Calculated properties

compound & system & theory & remark & weakest principal silicon-29 hyperfine coupling [MHz] & ²⁹Si hyperfine parameter A$_2$ (principal values ordered by magnitude) [MHz] & largest-magnitude principal value of the ²⁹Si hyperfine tensor [MHz] \\
\hline
c-elemental silicon & zinc-arsenic pair ($\mathrm{Zn_{Si}}$–$\mathrm{As_{Si}}$), charge 0, spin 1/2, about Cs symmetry, nucleus: Si with 4 Si at 2.36 to 2.37 Å, 2.36 Å from the atom with the most spin, mean of 2 alike & HSE06 hybrid DFT & the isotropic part lacks core polarization & -3.05 & -4.12 & -19.6 \\
β-trisilicon tetranitride & oxygen-vacancy pair ($\mathrm{O_{i}}$–$\mathrm{V_{Si}}$), charge +3, spin 1/2, about C1 symmetry, nucleus: Si with 4 N at 1.71 to 1.77 Å, 2.68 Å from the atom with the most spin & HSE06 hybrid DFT & the isotropic part lacks core polarization & -30.9 & -31.8 & -43.0 \\
3C-carborundum & hydrogen-vacancy pair ($\mathrm{H_{i}}$–$\mathrm{V_{Si}}$), 3C polytype, charge 0, spin 3/2, about C3v symmetry, nucleus: Si with 4 C at 1.85 to 1.89 Å, 1.85 Å from the atom with the most spin, mean of 6 alike & HSE06 hybrid DFT & a state with opposed spins is lower; not HSE06's ground state; the isotropic part lacks core polarization & 10.6 & 10.7 & 11.2 \\
α-quartz silicon(IV) oxide & platinum dopant on a silicon site ($\mathrm{Pt_{Si}}$), charge +1, spin 1/2, about C2 symmetry, nucleus: Si with 4 O at 1.59 to 1.68 Å, 3.15 Å from the atom with the most spin, mean of 2 alike & HSE06 hybrid DFT & the ground state is unsure; the isotropic part lacks core polarization & 8.66 & 9.34 & 9.85 \\